Computed values

compound  space group  system  measured  method  remark  result
Ga₅In₃S₃Se₅  No. 156  -  -  rev-vdW-DF2  -  electron effective mass 0.11 m_e
Hf3ZrCN2  R3m  +4.5% uniaxial strain along [11-20], other dimensions held  -  DFT (PBEsol)  -  mean distance to the nearest neighbour 2.234 Å; shortest distance from C to its first shell of neighbours 2.229 Å; longest distance from C to its first shell of neighbours 2.331 Å
AgLaNi₄  No. 216  on the lattice of LaPt4Ag  -  OFR2  -  magnetic moment 0.23 μB/atom
As₂La₄SSe₂  No. 12  -2% uniaxial strain along [010]  -  r2SCAN meta-GGA  -  density of states within about 0.2 eV of the Fermi level 0.339 states/eV per atom; energy relative to the unstrained cell 2.530 meV/atom; uniaxial stress, positive in tension -1.317 GPa
Mn₃N₂ (manganese(II) nitride)  No. 139  -  -  HSE06 hybrid DFT  -  magnetic moment 1.91 μB/atom
Br₆CoRh  No. 148  -  -  r2SCAN meta-GGA  -  formation energy -0.56 eV/atom
GaSnBi  I4mm  -0.5% biaxial strain in the (100) plane  -  optB88-vdW  -  calculated band gap 0.00 eV
S₅SeTeZn₇  No. 160  +1.5% uniaxial strain along [0001]  -  r2SCAN meta-GGA  -  energy relative to the unstrained cell 1.589 meV/atom; uniaxial stress, positive in tension 1.713 GPa
zinc-blende MgSe  F-43m  +3.38% shear strain between [001] and [110]  -  DFT (PBEsol)  -  hole mass (harmonic mean over directions) 0.507 m_e; energy relative to the unstrained cell 2.099 meV/atom; shear stress 0.759 GPa
CrCdO6I  P-31c  -  -  r2SCAN meta-GGA  -  magnetic moment 0.33 μB/atom
C2H5O3Re  P21/c  at 3 GPa  -  SCAN  doubtful  hole mass (harmonic mean over directions) 4.448 m_e
CdI2-type SiS2  P-3m1  -  -  DFT-LDA  -  median energy of the optical transitions 6.050 eV; energy relative to the I4/mcm structure -19.16 meV/atom
AgCu₄NiSn₂  No. 6  +1% biaxial strain in the (010) plane  -  SevenNet-0 (machine-learned potential)  -  volume 15.0 Å³/atom
scheelite-type lead tungstate  -  -0.5% uniaxial strain along [001]  unstrained PbWO4 (scheelite, I41/a): band gap = 3.9 eV  HSEsol  -  calculated smallest direct gap 4.542 eV
cubic O₆Pb₂ScTa  No. 225  at 3 GPa  -  mBJ+SOC  -  calculated smallest direct gap 3.406 eV
Mg₂Pd₃Pt₉Sc₂  No. 8  Cm order with 42% unlike pairs  -  r²SCAN+SOC  -  density of states within about 0.4 eV of the Fermi level 0.743 states/eV per atom